Computed values

v2-sregTM predicts that the (0001) face of rhombohedral Ag-Al compound Ag3Al4 [R-3m, No. 166] (thickness t = 15.2 Å) has a density of electronic states g(E) within roughly 0.2 eV on either side of the Fermi level of 0.381 states/eV per atom. r²SCAN+D3(BJ)-ATM gives an isolated sheet of monoclinic titanium molybdenum selenide (TiMoSe4) [Cm, No. 8] (layer number N = 1) a work function φ of 5.81 eV.